Calculated properties

SrZrGeO5 (space group #15) by hybrid DFT (HSE06) → calculated least direct gap 5.46 eV, calculated band gap with spin-orbit coupling 5.45 eV
TlTmTe2 (space group #166) by DFT (r2SCAN) (remark: 4f moments left out) → net moment 0.00 μB per atom
Bi2Ta3S6 (space group #193) by r²SCAN+rVV10, from the Fermi surface → mean plasma frequency 2.51 eV
Ni3Zn4 (space group #176) by DFT (r2SCAN) → energy of formation -0.17 eV per atom